Simulation summary

With r2SCAN, we obtain for MnTiVSe2S2 [#8] (remark: without LO-TO splitting) a highest-frequency Γ mode without LO–TO splitting of 384 cm^-1.

With r2SCAN, we obtain for cubic Lu2Ge2O7 (remark: without LO-TO splitting) a highest-frequency Γ mode without LO–TO splitting of 783 cm^-1.

Calculations on CsMn2V2O7Cl [#28] with r2SCAN+U (remark: without LO-TO splitting) yield a highest-frequency Γ mode without LO–TO splitting of 917 cm^-1.

With r2SCAN, we obtain for pyrochlore Sm2Ti2O7 (remark: has imaginary modes; without LO-TO splitting) a highest-frequency Γ mode without LO–TO splitting of 757 cm^-1.

Calculations on Mg2Cd2Te3Se [C2] with r2SCAN+rVV10 (remark: without LO-TO splitting) yield a highest-frequency Γ mode without LO–TO splitting of 280 cm^-1.

Calculations on Hf3Ni2Si3 [#63] with r2SCAN (remark: without LO-TO splitting) yield a highest-frequency Γ mode without LO–TO splitting of 414 cm^-1.

Calculations on BaSrMnCu2As2O2 [#107] with r2SCAN (remark: has imaginary modes; without LO-TO splitting) yield a highest-frequency Γ mode without LO–TO splitting of 426 cm^-1.

Calculations on SrAuCrTe3 [#11] with r2SCAN+rVV10 (remark: without LO-TO splitting) yield a highest-frequency Γ mode without LO–TO splitting of 216 cm^-1.